DFT results

We ran r2SCAN+rVV10 on BaSrIrSi (R3m) and found that its absorption of a small sphere in water (400 to 700 nm) is 28 μm²/μm³ and its absorption of a small sphere in water (700 to 1350 nm) is 9.3 μm²/μm³.
We ran DFT (r2SCAN) on ScPtGaGe (Amm2) and found that its absorption of a small sphere in water (400 to 700 nm) is 13 μm²/μm³ and its absorption of a small sphere in water (700 to 1350 nm) is 4.2 μm²/μm³.
We ran DFT (r2SCAN) on ScPd5Si (P4/mmm) and found that its absorption of a small sphere in water (400 to 700 nm) is 11 μm²/μm³ and its absorption of a small sphere in water (700 to 1350 nm) is 3.1 μm²/μm³.
When CaIn5O8 (F-43m) is calculated with DFT (r2SCAN), the absorption of a small sphere in water (400 to 700 nm) is 5.3 μm²/μm³ and the absorption of a small sphere in water (700 to 1350 nm) is 16 μm²/μm³.
When Ca2In7Sn2 (C2/m) is calculated with DFT (r2SCAN), the absorption of a small sphere in water (400 to 700 nm) is 10 μm²/μm³ and the absorption of a small sphere in water (700 to 1350 nm) is 2.2 μm²/μm³.
We ran DFT (r2SCAN) on ScMgZn4 (P6/mmm) and found that its absorption of a small sphere in water (400 to 700 nm) is 15 μm²/μm³ and its absorption of a small sphere in water (700 to 1350 nm) is 7.1 μm²/μm³.
When CuAgAl2 (P4/mmm) is calculated with DFT (r2SCAN), the absorption of a small sphere in water (400 to 700 nm) is 13 μm²/μm³ and the absorption of a small sphere in water (700 to 1350 nm) is 2.1 μm²/μm³.
We ran DFT (r2SCAN) on Ag4Sb3S8 (R-3m) and found that its absorption of a small sphere in water (400 to 700 nm) is 7.1 μm²/μm³ and its absorption of a small sphere in water (700 to 1350 nm) is 6.8 μm²/μm³.
We ran DFT (r2SCAN) on ErAgPb (P-62m) and found that its absorption of a small sphere in water (400 to 700 nm) is 11 μm²/μm³ and its absorption of a small sphere in water (700 to 1350 nm) is 3.7 μm²/μm³.
We ran DFT (r2SCAN) on Y3Ga2Si2 (C2/m) and found that its absorption of a small sphere in water (400 to 700 nm) is 13 μm²/μm³ and its absorption of a small sphere in water (700 to 1350 nm) is 7.4 μm²/μm³.
We ran DFT (r2SCAN) on LuNiH4 (Cmcm) and found that its absorption of a small sphere in water (400 to 700 nm) is 21 μm²/μm³ and its absorption of a small sphere in water (700 to 1350 nm) is 14 μm²/μm³.
We ran DFT (r2SCAN) on Sc3PTe2 (C2/c) and found that its absorption of a small sphere in water (400 to 700 nm) is 11 μm²/μm³ and its absorption of a small sphere in water (700 to 1350 nm) is 14 μm²/μm³.